Simulation summary

sylvanite AgAuTe4
functional: MS2
remark: the same as without the splitting, since it is a metal in MS2
maximum phonon frequency at Γ with the non-analytical term correction: 175 cm⁻¹

cubic perovskite potassium magnesium fluoride
functional: LDA
maximum phonon frequency at Γ with the non-analytical term correction: 595 cm⁻¹

rutile tin dioxide (P42/mnm)
functional: PBEsol, harmonic, on the crystal relaxed again in that
maximum phonon frequency at Γ with the non-analytical term correction: 733 cm⁻¹

rock-salt europium telluride
functional: r2SCAN+D3
remark: the same as without the splitting, since it is a metal in r²SCAN+D3
maximum phonon frequency at Γ with the non-analytical term correction: 115 cm⁻¹
measured: EuTe (phase not stated): zone-centre LO phonon = 145 cm⁻¹ (1.8 K, resonant Raman scattering)

RbClO3 (R3m)
functional: revPBE
remark: it relaxed far from the starting structure
maximum phonon frequency at Γ with the non-analytical term correction: 962 cm⁻¹

nickel tungstate (NiWO4) (P2/c)
functional: HSE06
maximum phonon frequency at Γ with the non-analytical term correction: 923 cm⁻¹

rubidium hexafluorozirconate (Rb2ZrF6) (P-3m1)
functional: r2SCAN, harmonic
maximum phonon frequency at Γ with the non-analytical term correction: 582 cm⁻¹

rock-salt EuS (Fm-3m)
functional: optB86b-vdW
remark: the same as without the splitting, since it is a metal in optB86b-vdW
maximum phonon frequency at Γ with the non-analytical term correction: 214 cm⁻¹
measured: zone-centre LO phonon = 278 cm⁻¹ (cubic, 2 K, IR measurement)

Ca(OH)2 (P-3m1)
functional: r2SCAN+rVV10
maximum phonon frequency at Γ with the non-analytical term correction: 3803 cm⁻¹

ruthenium dioxide (RuO2) (P42/mnm)
functional: vdW-DF-cx
remark: the same as without the splitting, since it is a metal in vdW-DF-cx
maximum phonon frequency at Γ with the non-analytical term correction: 713 cm⁻¹

rock-salt europium selenide (Fm-3m)
functional: PBE+D3
remark: the same as without the splitting, since it is a metal in PBE+D3
maximum phonon frequency at Γ with the non-analytical term correction: 148 cm⁻¹
measured: zone-centre LO phonon = 189 cm⁻¹ (cubic, 2 K, IR measurement)

triniobium octabromide (Nb3Br8) (R-3m)
functional: BLYP
remark: it relaxed far from the starting structure
maximum phonon frequency at Γ with the non-analytical term correction: 278 cm⁻¹

sodium chloride (NaCl)
functional: r2SCAN0
maximum phonon frequency at Γ with the non-analytical term correction: 265 cm⁻¹
longitudinal optical phonon frequency at the Γ point: 265 cm⁻¹
measured: zone-centre LO phonon = 265 cm⁻¹ (derived from TO frequency and measured dielectric constants, Lyddane-Sachs-Teller relation)

rhombohedral chromium tribromide
functional: r2SCAN+U+rVV10
remark: with HSE06's ε∞
maximum phonon frequency at Γ with the non-analytical term correction: 315 cm⁻¹

monoclinic CuO (C2/c)
functional: rVV10
remark: the same as without the splitting, since it is a metal in rVV10
maximum phonon frequency at Γ with the non-analytical term correction: 518 cm⁻¹

Ruddlesden-Popper strontium orthotitanate
functional: RPBE
maximum phonon frequency at Γ with the non-analytical term correction: 657 cm⁻¹

cubic europium(II) fluoride
functional: revPBE+D3
remark: the same as without the splitting, since it is a metal in revPBE+D3
maximum phonon frequency at Γ with the non-analytical term correction: 271 cm⁻¹
measured: zone-centre LO phonon = 347 cm⁻¹ (fluorite, 298 K)

lithium nickel phosphate (LiNiPO4) (Pnma)
functional: revPBE
maximum phonon frequency at Γ with the non-analytical term correction: 1093 cm⁻¹

zircon-type scandium phosphate (I41/amd)
functional: PBEsol
maximum phonon frequency at Γ with the non-analytical term correction: 1176 cm⁻¹

M-type hexaferrite BaFe12O19
functional: revPBE+D3
remark: D3 may have made this false; the same as without the splitting, since it is a metal in revPBE+D3
maximum phonon frequency at Γ with the non-analytical term correction: 610 cm⁻¹

fluorite calcium fluoride
functional: revPBE
maximum phonon frequency at Γ with the non-analytical term correction: 434 cm⁻¹
longitudinal optical phonon frequency at the Γ point: 434 cm⁻¹
measured: zone-centre LO phonon = 473 cm⁻¹ (fluorite)

cadmium chloride (CdCl2) (R-3m)
functional: PBE0
maximum phonon frequency at Γ with the non-analytical term correction: 231 cm⁻¹

rock-salt rubidium iodide
functional: r2SCAN+D4
maximum phonon frequency at Γ with the non-analytical term correction: 103 cm⁻¹
longitudinal optical phonon frequency at the Γ point: 103 cm⁻¹
measured: zone-centre LO phonon = 103 cm⁻¹ (infrared reflectivity oscillator fit)

rock-salt sodium bromide
functional: PBEsol
maximum phonon frequency at Γ with the non-analytical term correction: 203 cm⁻¹
longitudinal optical phonon frequency at the Γ point: 203 cm⁻¹
measured: zone-centre LO phonon = 209 cm⁻¹ (infrared reflectivity oscillator fit)

rock-salt cobalt(II) oxide (Fm-3m)
functional: optB86b-vdW
remark: the same as without the splitting, since it is a metal in optB86b-vdW
maximum phonon frequency at Γ with the non-analytical term correction: 377 cm⁻¹
measured: zone-centre LO phonon = 520 cm⁻¹ (rock-salt, neutron scattering)

Ta4AlC3 (tantalum aluminum carbide) (P63/mmc)
functional: r2SCAN+rVV10
remark: the same as without the splitting, since it is a metal in r²SCAN+rVV10
maximum phonon frequency at Γ with the non-analytical term correction: 721 cm⁻¹

rock-salt manganese(II) oxide (Fm-3m)
functional: PBEsol
maximum phonon frequency at Γ with the non-analytical term correction: 428 cm⁻¹
longitudinal optical phonon frequency at the Γ point: 428 cm⁻¹
measured: zone-centre LO phonon = 552 cm⁻¹ (rocksalt, 298 K, IR reflectance)

zinc selenide (ZnSe)
functional: r2SCAN0
maximum phonon frequency at Γ with the non-analytical term correction: 257 cm⁻¹
longitudinal optical phonon frequency at the Γ point: 257 cm⁻¹
measured: zone-centre LO phonon = 252.5 cm⁻¹ (bulk, unstrained)

Ti3GeC2 MAX phase
functional: vdW-DF-cx
remark: the same as without the splitting, since it is a metal in vdW-DF-cx
maximum phonon frequency at Γ with the non-analytical term correction: 676 cm⁻¹

rock-salt niobium carbide (Fm-3m)
functional: rev-vdW-DF2
remark: the same as without the splitting, since it is a metal in rev-vdW-DF2
maximum phonon frequency at Γ with the non-analytical term correction: 529 cm⁻¹

zinc manganite (ZnMn2O4) (I41/amd)
functional: BLYP
maximum phonon frequency at Γ with the non-analytical term correction: 651 cm⁻¹

LaVO4 (P21/c)
functional: B3LYP
maximum phonon frequency at Γ with the non-analytical term correction: 946 cm⁻¹